DFT results

rhombohedral SnZr$_2$BaO$_6$ in No. 160 by hybrid DFT (HSE06) -> computed lowest direct bandgap 4.26 eV
rhombohedral ThLa$_2$ in No. 166 by PBEsol with the coupling to phonons -> Sommerfeld coefficient 18.01 mJ/(mol K²)
orthorhombic Ta$_3$O$_7$F in No. 51 by r2SCAN+rVV10 -> lowest optic-mode frequency ω$_{opt}$,min 37 cm-1, top of the phonon spectrum at Γ with the LO–TO correction applied 1003 cm-1
tetragonal AgBa$_2$NaO$_4$ in No. 139 by r2SCAN+rVV10 -> ΔH$_f$ -1.94 eV/atom
orthorhombic YbLiCl$_3$ in No. 63 by r2SCAN+D4 -> mean atomic volume 20.3 Å³/atom
NaZrS2 in R-3m by r2SCAN+rVV10 -> smallest eigenvalue of the plasma frequency tensor 1.34 eV, flat-surface absorptance averaged over the solar spectrum 60 %, −ε$_1$/ε$_2$ at 633 nm 0.00, 633 nm reflectivity 7 %
monoclinic ordered Zr$_{0.5}$Ti$_{0.5}$O$_2$ in No. 13 by DFT (r2SCAN) -> mean atomic volume 10.6 Å³/atom
LiLa4Y in P63/mmc by DFT (r2SCAN) -> highest magnetic moment on any atom 0.48 μ_B, spontaneous magnetization 0.00 T, magnitude of the spin polarization at the Fermi level 0.0 %, energy of the lowest non-ferromagnetic order relative to the ferromagnetic state -121.2 meV per magnetic atom
orthorhombic Cs$_2$GeI$_4$ in No. 42 by r2SCAN+rVV10 -> ΔH$_f$ -1.17 eV/atom
tetragonal Be$_{12}$Pd in No. 139 by DFT (r2SCAN) -> mean atomic volume 8.5 Å³/atom
orthorhombic Co$_2$Y$_3$Ge$_3$ in No. 63 by DFT (r2SCAN) -> ΔH$_f$ -0.73 eV/atom
monoclinic Sr$_2$GeS$_4$ in No. 4 by r2SCAN+rVV10 -> pressure derivative of the average refractive index (dn/dP) 23.10 10⁻³ per GPa, maximum stress-optic coefficient 13.32 per TPa, maximum acousto-optical figure of merit n⁶p²/(ρv³) for longitudinal sound waves 27.71 10⁻¹⁵ s³/kg, max. Brillouin FOM (n⁷p²/ρv) 618 10⁻⁹ m² s/kg
tetragonal BeCo$_4$MgSi$_2$ in No. 123 by DFT (r2SCAN) -> net spin moment 0.00 μ_B/atom
cubic magnesium hydride (MgH$_2$) in No. 205, temperature: 300, carriers: holes, doping: 19 by r2SCAN's bands with HSE06's correction to the gap (with spin-orbit coupling) -> computed E$_g$ (with SOC) 3.62 eV
Sr2Rh2Ir3B4 in F222 by linear response in PBEsol -> electron-phonon coupling constant λ 0.68
monoclinic Nb$_4$Na$_2$O$_{11}$ in No. 5 by DFT (r2SCAN) -> net spin moment 0.00 μ_B/atom